## Ba₁₀Ni₅O₁₇ (001) (Immm)
r²SCAN results
electron work function: 2.21 eV

## Pd₆Se (210) (Pnma)
r²SCAN results
electron work function: 4.84 eV

## Na2FeN2 (Ibam), (121) surface
GGA-PBEsol results
electron work function: 2.11 eV

## MgV₂B₆ (112̄2) (P6₃/mmc)
GGA-PBEsol results
electron work function: 4.39 eV

## orthorhombic CoTe2 (Pnnm), (120) surface
r²SCAN+D4 results
electron work function: 4.86 eV

## ordered Mg₀.₅Zn₀.₅Mn (100) (Fm3̄m)
r²SCAN results
electron work function: 3.48 eV

## V₂PdAu₂ (112̄) (C2/m)
r²SCAN results
electron work function: 4.68 eV

## Mo₂MnB₄ (017) (Immm)
r²SCAN results
electron work function: 4.52 eV

## Co₂Ni (101̄0) (P3̄m1)
r²SCAN+rVV10 results
electron work function: 4.71 eV

## Ti₄Mo₂Fe₇ (011̄2) (R3̄m)
r²SCAN results
electron work function: 4.19 eV

## VMn₄H₅ (001) (I4/m)
r²SCAN results
electron work function: 4.07 eV

## Y₃AlH₄ (103) (P4/mmm)
r²SCAN results
electron work function: 3.40 eV

## BaCdInBi₂ (116) (I4̄m2)
r²SCAN+rVV10 results
electron work function: 3.48 eV

## Y₄MgIrSi₂ (321) (I4/mcm)
r²SCAN results
electron work function: 3.19 eV

## Li₄Hf₂TiS₆ (001) (P2₁/m)
r²SCAN results
electron work function: 2.31 eV

## Ti₃SiO (010) (Cmcm)
r²SCAN results
electron work function: 3.76 eV